At the RPBE level, the N(O) defect in ZnO [P4₂/mnm, no. 136] (1 of 16 replaced) (remark: doubtful: it includes the strain energy of another functional's geometry) shows a substitution energy E_sub of 4.48 eV.
At the MACE-MPA-0 (machine-learned potential) level, the Ta(Nb) defect in LuNbSe₄ [P6̄m2, no. 187] (-1% biaxial strain in the (0001) plane, 1/4 doping) (remark: doubtful: it includes the strain energy of another functional's geometry) shows a substitution energy E_sub of -0.01 eV.
According to r2SCAN meta-GGA, the Sn(Sb) defect in In₃As₂Sb [P3m1, no. 156] (1 of 4 replaced) has a substitution energy E_sub of 0.82 eV.
According to vdW-DF2, the Zr(Y) defect in MgYAg [P31m, no. 157] (1 of 9 replaced) (remark: doubtful: it includes the strain energy of another functional's geometry) has a substitution energy E_sub of 1.09 eV.
At the r2SCAN meta-GGA level, the C(P) defect in ordered Ga₀.₅Al₀.₅P₀.₅Sb₀.₅ [R3m, no. 160] (1 of 7 replaced) (remark: doubtful: it includes the strain energy of another functional's geometry) shows a substitution energy E_sub of 2.64 eV.
At the r2SCAN meta-GGA level, the Zn(Ni) defect in PtNiCu₆ [P4/mmm, no. 123] (1 of 4 replaced) (remark: doubtful: it includes the strain energy of another functional's geometry) shows a substitution energy E_sub of -0.62 eV.
According to SevenNet-l3i5 (machine-learned potential), the Ga(Sn) defect (site 3 of 4) in SnSi₂ [Cm, no. 8] (1 of 12 replaced) has a substitution energy E_sub of -0.26 eV.
According to GGA-PBE, Hg substituting for Al (next to 8 Al, 3 Nb and 1 Ta) in TaNbAl6 [C2/m] (1 in 18) (remark: doubtful: it includes the strain energy of another functional's geometry) has a substitution energy E_sub of 1.23 eV.